Computed values

RbHg2InTe4 (I222), (010) surface, 8.8 Å film / mTASK / electron affinity: 2.87 eV
Ga4AlP3As2 (R3m), (11-20) face, 7.8 Å thick / optB88-vdW / electron affinity: 4.25 eV